With PBEsol, we obtain for the FeNi<sub>3</sub> (100) surface (I4/mmm) (3.5 Å film) a net magnetization of 1.28 μ_B/atom.